Calculated properties

We ran PBEsol on Ge3 Ni2 Pd1 Ta1 Ti2 (space group Amm2) and found that its cell volume per atom is 14.2 Å^3/atom.
When ordered InTe₀.₂₅Se₀.₅S₀.₂₅ (space group Pm) is calculated with PBE0@PBE, the calculated bandgap is 1.56 eV.
We ran LDA on a neutral Zr vacancy in ZrMoTe4 (space group P21/m) (24-atom cell) and found that its DOS near E_F (about ±0.4 eV) is 0.547 states/eV per atom.
We ran revPBE on the P1 Sn1 Sr1 (100) surface (space group P4/nmm) (d_slab = 8.6 Å) and found that its electron work function is 2.90 eV.
We ran PBEsol on Sr(Ca) in ordered Ba₀.₅Ca₀.₅NbO₃ (space group P4mm) (substitution level 1/4) and found that its DOS near E_F (about ±0.4 eV) is 0.271 states/eV per atom.
We ran rev-vdW-DF2 on Sb(Se) in lead selenide (PbSe) (space group Cmcm) (substitution level 1/12) and found that its substitution energy is 1.90 eV.
When Cd2 I1 P1 (space group P3m1) is calculated with PBEsol (remark: doubtful: the gap is so narrow that the bands may be crossed or inverted), the calculated bandgap is 0.05 eV.
When a neutral Hf vacancy in Hf4Co7Ge6 (space group Im-3m) (34-atom cell) is calculated with PBE, the DOS near E_F (about ±0.4 eV) is 0.489 states/eV per atom.
When neutral V(Cl) in demicheleite-(Cl) (bismuth sulfochloride) (24-site supercell, all Δμ = 0 relative to the elemental phases) is calculated with PBE+D4 (remark: doubtful: it includes the strain energy of another functional's geometry), the defect formation energy is 2.87 eV.
When neutral V(Ti) (next to 6 N) in C1 N4 Ti5 (space group C2/m) (30-atom supercell) is calculated with PBEsol, the DOS near E_F (about ±0.4 eV) is 0.298 states/eV per atom.
When iron oxychloride (FeOCl) (space group P2/c) is calculated with LDA+U, the calculated widest band gap in the vicinity of the Fermi level is 1.809 eV and the calculated HOMO-LUMO gap is 1.809 eV. Experimentally, FeOCl (Pmmn) has a band gap of 1.9 eV.
We ran r²SCAN on Al1 In2 P2 Sb1 (space group Imm2) and found that its calculated direct band gap is 0.689 eV.
When Hf2 S8 Sn1 Ti1 (space group Cm) is calculated with PBE+D3(BJ), the average spacing between adjacent layers is 5.725 Å.
We ran r²SCAN on IrCoNiAl3 (space group P4mm) and found that its DOS near E_F (about ±0.4 eV) is 0.297 states/eV per atom, its degree of spin polarisation around E_F is 19.96 % and its max. atomic spin moment m_s is 0.793 μB.
We ran r²SCAN on P(Si) (site 2 of 2) in ordered Ge₀.₇₅Si₀.₂₅ (space group P3m1) (12.5% P doping) (remark: doubtful) and found that its cell spin magnetic moment is 0.213 μB and its max. atomic spin moment m_s is 0.015 μB.
When the ordered Sc₀.₅In₀.₅N (110) surface (space group P4/mmm) (d_slab = 11.5 Å) is calculated with PBEsol, the electron work function is 3.98 eV.
When Hf2VC3 (space group Immm) is calculated with PET-OMat-S (machine-learned potential), the cell volume per atom is 11.4 Å^3/atom.
When a free-standing 2D crystal of tantalum disulfide (TaS₂) (space group R3̄m) (number of layers: 1) is calculated with LDA (VWN), the total DOS at the Fermi energy is 0.492 states/eV per atom.
When zirconium oxysulfide (ZrOS) (space group P2₁3) is calculated with PBEsol, the E_f is -2.62 eV/atom.
We ran r²SCAN on Y substituting for Zr in ZrTi2 (space group P6/mmm) (25% Y) and found that its DOS near E_F (about ±0.4 eV) is 0.952 states/eV per atom.
When the double perovskite Ba₂LiOsO₆ (110) surface (d_slab = 11.4 Å) is calculated with PBEsol, the ⟨d_NN⟩ is 2.062 Å, the z_max − z_min of the slab's atomic positions is 10.99 Å and the smallest interatomic separation is 1.798 Å.
We ran PBEsol on the (100) surface of W2CoB2 (space group Immm) (6.3 Å film) and found that its electron work function is 4.79 eV.
When MgZn5S3Se3 (space group P3m1) is calculated with PBEsol+D3(BJ), the calculated widest band gap in the vicinity of the Fermi level is 1.551 eV and the calculated HOMO-LUMO gap is 1.551 eV.
When Ge(As) (site 5 of 6) in Al1 As3 In2 (space group P3m1) (substitution level 1/24) is calculated with PET-OMat-S (machine-learned potential), the substitution energy is 1.06 eV.